formula; system; functional; remark; net per-cycle Rh growth at 100 °C [atoms/nm²]; net per-cycle Rh growth at 200 °C [atoms/nm²]; net per-cycle Rh growth at 300 °C [atoms/nm²]
HCOOH-based thermal ALD of rhodium on Rh(100) from the acetylacetonate precursor Rh(C₂H₄)₂(acac); doses: 10 Pa for 2 s then 100 Pa for 10 s, with 5 s purges, acac: acetylacetonate; a mean-field microkinetic model on r²SCAN+rVV10//rev-vdW-DF2 (worse than guessing on published processes); "this model missed its lab check; the model has no sink for the precursor's carbon, so any that stays limits growth; no growth of Rh, with solid C favoured; that may be false, as this functional puts deposition too far uphill"; 0.00; 0.00; 0.023